Hf1 Si1 Tc2 [Fm$\bar{3}$m] / DFT (r2SCAN) / formation energy -0.44 eV/atom
Ge1 Hf2 N6 W1 [R3] / DFT (r2SCAN) / formation energy -0.92 eV/atom
Ga2 Pt2 Sn1 [P$\bar{3}$m1] / DFT (PBEsol) / formation energy -0.48 eV/atom
Au3 In1 Sb2 [Cmcm] / r2SCAN+rVV10 / formation energy -0.08 eV/atom
As2 Na2 O1 Ti2 [I4/mmm] / r2SCAN+rVV10 / formation energy -1.45 eV/atom
TiO2 [Fd-3m] / DFT (r2SCAN) / formation energy -3.19 eV/atom; vs experimental value: TiO2 (phase not stated): formation enthalpy = -218 kcal/mol, or -3.151 eV/atom (291 K, crystalline)
Heusler Ru2TiAl [Fm-3m] / DFT (r2SCAN) / formation energy -0.83 eV/atom
Li2MgPb [Fm-3m] / DFT (r2SCAN) / formation energy -0.31 eV/atom
B2 F8 Pb1 [P$\bar{4}$] / r2SCAN+rVV10 / formation energy -2.96 eV/atom
CdCl$_{2}$·2H$_{2}$O [C2/m] / r2SCAN+D4 / formation energy -1.17 eV/atom
BaRhN [P4/mmm] / PBE+D3 / formation energy -0.51 eV/atom
Na2HgSiS4 [I-4] / r2SCAN+rVV10 / formation energy -0.92 eV/atom
K1 Li12 Na1 S7 [P$\bar{6}$] / r2SCAN+rVV10 / formation energy -1.45 eV/atom
Rb2ZnTiO4 [P21] / DFT (r2SCAN) / formation energy -2.37 eV/atom
CaMgCd [P4/nmm] / DFT (PBEsol) / formation energy -0.25 eV/atom
Br1 Cl1 K1 [I4/mmm] / r2SCAN+rVV10 / formation energy -1.52 eV/atom
Zr3NbN4 [R-3m] / DFT (r2SCAN) / formation energy -1.73 eV/atom
KReO4 [C2/m] / DFT (r2SCAN) / formation energy -2.02 eV/atom; vs experimental value: KReO4 (I41/a): formation enthalpy = -1104 kJ/mol (298.15 K)
SrTiSi$_{2}$O$_{7}$·3H$_{2}$O [P1] / DFT (r2SCAN) / formation energy -2.20 eV/atom
Ba1 O10 Sc2 Si3 [P2$_{1}$/m] / DFT (r2SCAN) / formation energy -3.39 eV/atom
Ag1 Bi6 S9 [C2/m] / r2SCAN+rVV10 / formation energy -0.38 eV/atom
Bi5F [I-4m2] / r2SCAN+rVV10 / formation energy -0.38 eV/atom
HfNb2H4 [I41/a] / DFT (r2SCAN) / formation energy -0.33 eV/atom
Ag2 Cd1 Ge1 Se4 [I$\bar{4}$] / r2SCAN+rVV10 / formation energy -0.35 eV/atom